DFT results

* interstitial Ru in amorphous Si4O5N2, q = 0 e, averaged over the simulation cells: r²SCAN+rVV10 on r²SCAN geometries (remark: not checked against measurements; a learned potential made the glass) migration barrier over 10 Å from the lowest-energy site 2.97 eV
* interstitial K in amorphous Si3N4, q = +1 e, averaged over the simulation cells: r²SCAN+rVV10 on r²SCAN geometries (remark: not checked against measurements; a learned potential made the glass; a saddle is unconfirmed; the guest binds to a flaw of the glass in some cells; a lower path may be missing) migration barrier over 10 Å from the lowest-energy site 5.66 eV
* interstitial K in amorphous MgSiO3, q = +1 e, averaged over the simulation cells: DD-PBE0 on r²SCAN geometries (remark: not checked against measurements; a learned potential made the glass; a lower path may be missing) migration barrier over 10 Å from the lowest-energy site 2.76 eV
* interstitial Ru in amorphous ZrO2, q = +2 e, averaged over the simulation cells: DD-PBE0 on r²SCAN geometries (remark: not checked against measurements; a learned potential made the glass; an electronic state is unsure; a lower path may be missing) migration barrier over 10 Å from the lowest-energy site 3.79 eV
* an extra Mo atom in amorphous silicon oxycarbide with 9% C and no H, charge +1, mean over cells: DD-PBE0 on r²SCAN geometries (remark: not checked against measurements; the glass is a bond-switching model; an electronic state is unsure; a lower path may be missing) migration barrier over 10 Å from the lowest-energy site 2.27 eV
* interstitial Pb in amorphous Al2O3, q = +2 e, averaged over the simulation cells: HSE06 on r²SCAN geometries (remark: not checked against measurements; a learned potential made the glass; a lower path may be missing) migration barrier over 10 Å from the lowest-energy site 4.47 eV
* extra Al atom in hydrogenated amorphous silicon carbide (SiC:H) with 42% H, q = 0 e, averaged over the simulation cells: PBEsol on r²SCAN geometries (remark: not checked against measurements; the glass is a bond-switching model) migration barrier over 10 Å from the lowest-energy site 2.59 eV
* interstitial Al in amorphous MgSiO3, q = 0 e, averaged over the simulation cells: r²SCAN+rVV10 on r²SCAN geometries (remark: not checked against measurements; a learned potential made the glass; charge or spin leaves the guest in some cells; may be too low, as a lower state was found) migration barrier over 10 Å from the lowest-energy site 3.66 eV
* extra sodium atom in porous organosilicate glass (SiCOH) with a 2:3 methyl-to-Si ratio, q = 0 e, averaged over the simulation cells: DD-PBE0 on r²SCAN geometries (remark: not checked against measurements; the glass is a bond-switching model) migration barrier over 10 Å from the lowest-energy site 0.21 eV
* an extra Mo atom in borosilicate glass with four B to 15 Si, charge +1, mean over cells: DD-PBE0 on r²SCAN geometries (remark: not checked against measurements; the glass is a bond-switching model) migration barrier over 10 Å from the lowest-energy site 0.59 eV
* an extra Zn atom in amorphous SiO2 of low density, charge 0, mean over cells: DD-PBE0 on r²SCAN geometries (remark: not checked against measurements; the glass is a bond-switching model) migration barrier over 10 Å from the lowest-energy site 0.37 eV
* excess In atom dissolved in fluorosilicate glass (SiOF) at 7% F, q = +1 e, averaged over the simulation cells: HSE06 on r²SCAN geometries (remark: not checked against measurements; the glass is a bond-switching model) migration barrier over 10 Å from the lowest-energy site 1.20 eV
* extra Ca atom in amorphous sp²-bonded BN, q = 0 e, averaged over the simulation cells: r²SCAN (remark: not checked against measurements; the glass is a bond-switching model; the guest binds to a flaw of the glass in some cells; a lower path may be missing) migration barrier over 10 Å from the lowest-energy site 3.05 eV
* interstitial Al in amorphous Y2Si2O7, q = +3 e, averaged over the simulation cells: PBEsol on r²SCAN geometries (remark: not checked against measurements; a learned potential made the glass; a lower path may be missing) migration barrier over 10 Å from the lowest-energy site 4.17 eV
* extra gallium atom in porous organosilicate glass (SiCOH) with a 2:3 methyl-to-Si ratio, q = +1 e, averaged over the simulation cells: DD-PBE0 on r²SCAN geometries (remark: not checked against measurements; the glass is a bond-switching model) migration barrier over 10 Å from the lowest-energy site 0.45 eV
* single Mg impurity in phosphosilicate glass at 1 P : 8 Si, q = 0 e, averaged over the simulation cells: DD-PBE0 on r²SCAN geometries (remark: not checked against measurements; the glass is a bond-switching model; a lower path may be missing) migration barrier over 10 Å from the lowest-energy site 3.21 eV
* interstitial Al in amorphous TeO2, q = +3 e, averaged over the simulation cells: DD-PBE0 on r²SCAN geometries (remark: not checked against measurements; a learned potential made the glass; a saddle is unconfirmed; a lower path may be missing) migration barrier over 10 Å from the lowest-energy site 3.00 eV
* an extra Ir atom in hydrogenated amorphous silicon nitride (SiN:H) with 20% H, charge 0, mean over cells: DD-PBE0 on r²SCAN geometries (remark: not checked against measurements; the glass is a bond-switching model; may be too low, as a lower state was found) migration barrier over 10 Å from the lowest-energy site 3.58 eV
* an extra Zn atom in amorphous AlN, charge 0, mean over cells: r²SCAN+rVV10 on r²SCAN geometries (remark: not checked against measurements; a learned potential made the glass; a lower path may be missing; charge or spin leaves the guest in some cells) migration barrier over 10 Å from the lowest-energy site 3.05 eV
* single La atom inserted into the a-Si:H network at 10 at.% H, q = +1 e, averaged over the simulation cells: r²SCAN+rVV10 on r²SCAN geometries (remark: not checked against measurements; a learned potential made the glass; a saddle is unconfirmed; a lower path may be missing; may be too low, as a lower state was found) migration barrier over 10 Å from the lowest-energy site 2.84 eV
* interstitial Na in a-C:H (36 at.% H), q = +1 e, averaged over the simulation cells: PBEsol on r²SCAN geometries (remark: not checked against measurements; the glass is a bond-switching model) migration barrier over 10 Å from the lowest-energy site 0.83 eV
* an extra Ru atom in phosphosilicate glass with one P to eight Si, charge 0, mean over cells: HSE06 on r²SCAN geometries (remark: not checked against measurements; the glass is a bond-switching model) migration barrier over 10 Å from the lowest-energy site 1.91 eV
* Li interstitial in a-SiBCN with 8% H, q = +1 e, averaged over the simulation cells: r²SCAN (remark: not checked against measurements; the glass is a bond-switching model; the guest binds to a flaw of the glass in some cells) migration barrier over 10 Å from the lowest-energy site 1.21 eV
* interstitial Ba in amorphous SiO2, q = +2 e, averaged over the simulation cells: HSE06 on r²SCAN geometries (remark: not checked against measurements; a learned potential made the glass; a lower path may be missing) migration barrier over 10 Å from the lowest-energy site 1.35 eV
* interstitial Al impurity in carbon-doped silicon oxide (SiCOH) with 2 CH3 per 3 Si, q = +1 e, averaged over the simulation cells: PBEsol on r²SCAN geometries (remark: not checked against measurements; the glass is a bond-switching model; charge or spin leaves the guest in some cells; a lower path may be missing) migration barrier over 10 Å from the lowest-energy site 3.12 eV
* interstitial La in amorphous Ga2O3, q = +3 e, averaged over the simulation cells: DD-PBE0 on r²SCAN geometries (remark: not checked against measurements; a learned potential made the glass) migration barrier over 10 Å from the lowest-energy site 4.57 eV
* interstitial Cd in amorphous SiO2, q = 0 e, averaged over the simulation cells: HSE06 on r²SCAN geometries (remark: not checked against measurements; a learned potential made the glass) migration barrier over 10 Å from the lowest-energy site 1.58 eV
* an extra Li atom in amorphous Si4O5N2, charge +1, mean over cells: r²SCAN (remark: not checked against measurements; a learned potential made the glass) migration barrier over 10 Å from the lowest-energy site 0.69 eV
* an extra Zn atom in amorphous SiOₓ with x = 1.75, charge 0, mean over cells: r²SCAN+rVV10 on r²SCAN geometries (remark: not checked against measurements; the glass is a bond-switching model) migration barrier over 10 Å from the lowest-energy site 1.12 eV
* Cu interstitial in a-SiOCN with 11% H, q = +1 e, averaged over the simulation cells: r²SCAN+rVV10 on r²SCAN geometries (remark: not checked against measurements; the glass is a bond-switching model) migration barrier over 10 Å from the lowest-energy site 1.28 eV
* single Al interstitial in amorphous SiO2 containing one OH group for every six Si atoms, q = +1 e, averaged over the simulation cells: r²SCAN+rVV10 on r²SCAN geometries (remark: not checked against measurements; the glass is a bond-switching model; a lower path may be missing) migration barrier over 10 Å from the lowest-energy site 4.00 eV
* interstitial Ca in amorphous Ta2O5, q = +2 e, averaged over the simulation cells: DD-PBE0 on r²SCAN geometries (remark: not checked against measurements; a learned potential made the glass) migration barrier over 10 Å from the lowest-energy site 2.57 eV